| Crystal | Space group | System | Theory | Remark | Result |
|---|---|---|---|---|---|
| CuGa<sub>5</sub>Se<sub>8</sub> | P-42m, #111 | neutral vacant Ga site (site 2 of 2), 28-atom simulation cell, with respect to the elemental phases | GGA-PBEsol | - | defect formation energy 2.73 eV |
| Hg3SeTe2 | I-4m2 | S substituting for Se, 1 in 5 | PBE0 | - | calculated widest band gap in the vicinity of the Fermi level 0.986 eV; calculated energy gap between occupied and unoccupied states 0.986 eV |
| SrHBr | P4/nmm | - | GGA-PBE | - | conduction-band effective mass 0.56 m_0 |
| HfSnS<sub>4</sub> | I4<sub>1</sub>/a, #88 | (110) surface, film 4.4 angstroms in thickness | WC | - | calculated lowest direct bandgap 1.244 eV |
| Y<sub>3</sub>InP<sub>4</sub> | Pm-3m, #221 | neutral vacant P site (next to 2 In and 4 Y), supercell size: 32 atoms | optB88-vdW | - | average DOS within approximately ±0.4 eV of the Fermi level 0.254 states/eV per atom |
| ordered Sn<sub>0.25</sub>Si<sub>0.75</sub> | Cmcm, #63 | neutral Si-on-Sn antisite, 32-atom host supercell, Si-rich regime | GGA-PBEsol | - | defect formation energy 0.25 eV |
| SnF2 | Fm-3m | (111) surface, 13.4 Å film | LAK | - | calculated lowest direct bandgap 4.017 eV |
| wurtzite zinc(II) selenide | - | (10-10) surface, film 7.0 angstroms in thickness | GGA-PBE | - | average distance from each atom to its closest neighbor 2.403 angstrom; slab thickness between the outermost nuclei 5.110 angstrom; shortest nearest-neighbor distance 2.359 angstrom |
| Ba<sub>2</sub>CdAs<sub>2</sub> | Cmc2<sub>1</sub>, #36 | (100) surface, film 9.1 angstroms in thickness | r²SCAN | - | γ<sub>surf</sub> 0.78 J/m² |
| TiS3 | P21/m | sheet, 2 layers | rVV10 | - | VBM depth below vacuum 5.54 eV |
| Sr<sub>2</sub>BN<sub>2</sub>Br | R-3m, #166 | neutral vacant Sr site, supercell size: 24 atoms | LDA | - | calculated widest band gap in the vicinity of the Fermi level 2.291 eV; calculated energy gap between occupied and unoccupied states 0.236 eV |
| CdGeAs<sub>2</sub> (cadmium germanium arsenide) | - | (110) surface slab, ~8 Å thick, indexed on the ordered crystal's axes | r²SCAN | - | calculated lowest direct bandgap 1.017 eV |
| orthorhombic magnesium silicon nitride | - | (100) surface, film 5.3 angstroms in thickness | GGA-PBE | - | electron affinity χ 2.54 eV |
| SnGeBr2I2 | P2/m | Sb substituting for Sn, 1 in 4 | LDA | doubtful: it includes the strain energy of another functional's geometry | substitution energy E<sub>sub</sub> 1.67 eV |
| ordered AlP<sub>0.5</sub>As<sub>0.5</sub> | R3m, #160 | (11-20) surface, film 3.9 angstroms in thickness | GGA-PBEsol | - | average distance from each atom to its closest neighbor 2.336 angstrom; slab thickness between the outermost nuclei 2.576 angstrom; shortest nearest-neighbor distance 2.292 angstrom |
| RhCo | R-3m, #166 | (11-20) surface, film 6.5 angstroms in thickness | GGA-PBEsol | - | average distance from each atom to its closest neighbor 2.458 angstrom; slab thickness between the outermost nuclei 5.086 angstrom; shortest nearest-neighbor distance 2.368 angstrom |